Computed values

Br3 Pr1 in P6₃/m was studied in r2SCAN+rVV10, where its hole mass (in the ab plane) equals 3.5 m_e and its hole mass (along c) equals 1.5 m_e.